Computed values

We ran r²SCAN+rVV10 on the reaction Zr* + 4 F* + 4 CH3OH(g) → Zr vacancy + Zr(OCH3)4(g) + 4 HF(g) at a top Zr atom (originally bonded to 6 F) on β-ZrF₄(100) surface (simulation cell with a 1.54 nm² cross-section parallel to the surface) (remark: this method missed its lab check on which materials etch) and found that its energy change of the overall reaction per etched atom is 5.38 eV.
We ran ωB97M-V//r²SCAN+rVV10 on the reaction Hf* + 4 F* + PMe3(g) → Hf vacancy + HfF4(PMe3)(g) at a top Hf atom (originally bonded to 5 F and 1 O) on non-crystalline HfO₂ with 6.7 F atoms per square nanometre (simulation cell with a 1.19 nm² cross-section parallel to the surface) (remark: not checked against measurements; one patch of a glass that a learned potential made; the surface is metastable, as it has a lower form) and found that its energy change of the overall reaction per etched atom is 3.56 eV.
When the reaction Zr* + 4 F* + THF(g) → Zr vacancy + ZrF4(THF)(g) at a top Zr atom (originally bonded to 6 F) on β-ZrF₄(100) surface (simulation cell with a 1.54 nm² cross-section parallel to the surface) is calculated with r²SCAN+rVV10 (remark: not checked against measurements), the energy change of the overall reaction per etched atom is 2.40 eV.
When the reaction La* + 3 F* + 3 Zn(C2H5)2(g) → La vacancy + La(C2H5)3(g) + 3 ZnF(C2H5)(g) at a top La atom (originally bonded to 9 F) on LaF₃(0001) facet (simulation cell with a 1.33 nm² cross-section parallel to the surface) is calculated with ωB97M-V//r²SCAN+rVV10 (remark: r2SCAN+rVV10 missed its lab check on which materials etch), the energy change of the overall reaction per etched atom is 11.08 eV.
We ran rev-vdW-DF2//r²SCAN+rVV10 on the reaction Al* + 3 F* + 2 H2(g) → Al vacancy + AlH2F(g) + 2 HF(g) at a top Al atom (originally bonded to 2 O and 2 F) on non-crystalline Al₂O₃ with 7.2 F atoms per square nanometre (simulation cell with a 1.11 nm² cross-section parallel to the surface) (remark: r2SCAN+rVV10 missed its lab check on which materials etch; one patch of a glass that a learned potential made; the surface is metastable, as it has a lower form) and found that its energy change of the overall reaction per etched atom is 6.05 eV.
We ran rev-vdW-DF2//r²SCAN+rVV10 on the reaction Al* + 3 F* + 3 HCl(g) → Al vacancy + AlCl3(g) + 3 HF(g) at a top Al atom (originally bonded to 5 F) on α-AlF₃(112̄0) (simulation cell with a 1.39 nm² cross-section parallel to the surface) (remark: r2SCAN+rVV10 missed its lab check on which materials etch) and found that its energy change of the overall reaction per etched atom is 4.24 eV.
When the etch reaction CuCl2(s) + 2 HI(g) → CuI2(g) + 2 HCl(g) of CuCl₂(s) [C2/m] is calculated with RPBE//r²SCAN+rVV10 (remark: only r2SCAN+rVV10 has a lab check's verdict), the energy change of the overall reaction per etched atom is -0.33 eV.
When the reaction Mg* + 2 Cl* + 2 pyridine(g) → Mg vacancy + MgCl2(py)2(g) (py = pyridine) at a top Mg atom (originally bonded to 5 Cl) on MgCl₂(101̄4) facet (simulation cell with a 1.56 nm² cross-section parallel to the surface) is calculated with RPBE//r²SCAN+rVV10 (remark: not checked against measurements), the energy change of the overall reaction per etched atom is 0.05 eV.
We ran ωB97M-V//r²SCAN+rVV10 on the reaction Hf* + 4 F* + 3 CH4(g) → Hf vacancy + HfF(CH3)3(g) + 3 HF(g) at a top Hf atom (originally bonded to 6 F) on amorphous-phase HfOF₂ (simulation cell with a 1.39 nm² cross-section parallel to the surface) (remark: r2SCAN+rVV10 missed its lab check on which materials etch; one site of one small amorphous model) and found that its energy change of the overall reaction per etched atom is 10.08 eV.
We ran RPBE//r²SCAN+rVV10 on the reaction Sc* + 3 F* + 2 HBr(g) → Sc vacancy + ScFBr2(g) + 2 HF(g) at a top Sc atom (originally bonded to 5 F) on ScF3(100) at its fivefold site (1.62 nm² cell) (remark: r2SCAN+rVV10 missed its lab check on which materials etch; the vacancy's form may be peculiar to r2SCAN+rVV10) and found that its energy change of the overall reaction per etched atom is 4.90 eV.
We ran r²SCAN+rVV10 on the etch reaction YF3(s) + 2 pyridine(g) → YF3(py)2(g) (py = pyridine) of YF₃(s) [Pnma] and found that its energy change of the overall reaction per etched atom is 2.22 eV.
We ran rev-vdW-DF2//r²SCAN+rVV10 on the reaction Ga* + 3 F* + Sn(acac)2(g) → GaF2(acac)(g) + SnF(acac)(g) at the added Ga atom (originally bonded to 6 F) on GaF₃(011̄2) carrying one additional GaF₃ formula unit (simulation cell with a 2.01 nm² cross-section parallel to the surface) (remark: r2SCAN+rVV10 missed its lab check on which materials etch) and found that its energy change of the overall reaction per etched atom is 0.98 eV.